Computed values

Task: estimate the DFT-LDA result for ScZrW₂MoC₅ in Pm, #6.
Answer: D_calc 10.27 g/cm3, decomposition energy (negative if stable) 15 meV per atom and N(E_F) 0.41 per eV per atom

Q: What does DFT (r2SCAN) give for Ba2Sc2(B2O5)(BO3)2 in P-1?
A: The D_calc is 4.11 g/cm3, the decomposition energy (negative if stable) is 7 meV per atom and the cohesive energy E_c is 6.74 eV atom⁻¹.

Task: estimate the r²SCAN+D4 result for LaC9 in R-3m (no spin).
Answer: D_calc 3.94 g/cm3 and N(E_F) 0.225 per eV per atom

Q: What does r²SCAN+rVV10 give for příbramite (copper antimony diselenide)?
A: The D_calc is 6.05 g/cm3, the decomposition energy (negative if stable) is -10 meV per atom and the cohesive energy E_c is 3.32 eV atom⁻¹.

Task: estimate the DFT (r2SCAN) result for Zr₅Ge₄ in P4/m, #83.
Answer: D_calc 6.57 g/cm3, cohesive energy E_c 5.59 eV atom⁻¹ and N(E_F) 0.423 per eV per atom

Q: What does r²SCAN+rVV10 give for RaLaSiO₂N₂H in Pnma, #62?
A: The D_calc is 6.91 g/cm3, the decomposition energy (negative if stable) is 49 meV per atom and the cohesive energy E_c is 5.65 eV atom⁻¹.

Q: What does r²SCAN+rVV10 give for AuTlSb in Pna21?
A: The D_calc is 11.05 g/cm3, the decomposition energy (negative if stable) is -23 meV per atom, the cohesive energy E_c is 3.08 eV atom⁻¹ and the N(E_F) is 0.18 per eV per atom.

Q: What does r²SCAN+rVV10 give for V₁₈Te₁₇ in P6̄m2, #187?
A: The D_calc is 6.40 g/cm3, the decomposition energy (negative if stable) is 79 meV per atom and the cohesive energy E_c is 4.29 eV atom⁻¹.

Q: What does DFT (r2SCAN) give for Y₂GaVO₆ in P2₁/c, #14?
A: The D_calc is 5.91 g/cm3, the decomposition energy (negative if stable) is 15 meV per atom and the cohesive energy E_c is 6.43 eV atom⁻¹.

Task: estimate the DFT (r2SCAN) result for LiAl₇O₂N₆ in Pmc2₁, #26.
Answer: D_calc 3.14 g/cm3, decomposition energy (negative if stable) 10 meV per atom and cohesive energy E_c 5.78 eV atom⁻¹

Q: What does r²SCAN+rVV10 give for MgBe3Te4 in I-42m?
A: The D_calc is 4.66 g/cm3, the decomposition energy (negative if stable) is 48 meV per atom and the cohesive energy E_c is 3.48 eV atom⁻¹.

Q: What does r²SCAN+rVV10 give for TlPaO₃ in Pm3̄m, #221?
A: The D_calc is 9.66 g/cm3 and the cohesive energy E_c is 6.53 eV atom⁻¹.

Q: What does DFT (r2SCAN) give for Cr₅N₆ in P6₃/mcm, #193?
A: The D_calc is 5.96 g/cm3, the decomposition energy (negative if stable) is 211 meV per atom and the cohesive energy E_c is 4.77 eV atom⁻¹.

Task: estimate the r²SCAN+rVV10 result for SbB₃Se₆ in P1̄, #2.
Answer: D_calc 3.85 g/cm3, decomposition energy (negative if stable) 59 meV per atom and cohesive energy E_c 3.94 eV atom⁻¹

Q: What does DFT (r2SCAN) give for Ta5C4N in R3m?
A: The D_calc is 14.49 g/cm3, the decomposition energy (negative if stable) is 40 meV per atom, the cohesive energy E_c is 8.28 eV atom⁻¹ and the N(E_F) is 0.25 per eV per atom.

Task: estimate the DFT (r2SCAN) result for Rb3Ta3W13S32 in P-6.
Answer: D_calc 5.59 g/cm3, decomposition energy (negative if stable) -39 meV per atom and cohesive energy E_c 5.47 eV atom⁻¹